Calculated properties

The (10-10) surface of MgSc2N (space group P63/mmc) (8.3 Å film) was studied in HSE06, where its WF equals 3.05 eV. the Mg3Ag3Zn2 (100) surface (space group Immm) (8.3 Å slab) was studied in vdW-DF-C09, where its WF equals 3.31 eV. A two-dimensional crystal of ZrTiSe2Te2 (space group Pm) (thickness 1 layer) was studied in HSE06+D3(BJ), where its WF equals 5.01 eV. the BaSrCuGe (11-20) surface (space group R3m) (8.6 Å slab) was studied in PBEsol, where its WF equals 2.68 eV. Within optB88-vdW, the Cs2NbCl4I2 (100) surface (space group I4/mmm) (7.7 Å slab) (remark: doubtful) is found to have a WF of 4.55 eV. The (110) surface of ScNiAl4 (space group P21/m) (7.6 Å film) was studied in HSE06, where its WF equals 4.08 eV. Within HISS, the (100) surface of Ag8Sn3 (space group C2/m) (4.5 Å film) is found to have a WF of 4.27 eV. A two-dimensional crystal of SnGeBi4Se8 (space group Cm) (number of layers: 2) was studied in r²SCAN+D3(BJ) (remark: doubtful: the k-mesh, or the interpolation on it, may be too coarse), where its WF equals 5.74 eV. the Pt6Ni5Si (010) surface (space group Cmmm) (17.3 Å slab) was studied in r²SCAN+rVV10, where its WF equals 5.26 eV. The (10-10) surface of HfZr2Co3 (space group P-3m1) (7.7 Å film) was studied in HISS (remark: doubtful), where its WF equals 3.60 eV. Within HISS, the (10-11) surface of Ir (space group R-3m) (11.7 Å film) is found to have a WF of 5.46 eV. In experiments on Ir (Fm-3m), the work function is 5.67 eV (one particular crystal face). the PtNi3Al4 (100) surface (space group I4/mmm) (4.1 Å slab) was studied in HISS, where its WF equals 4.91 eV.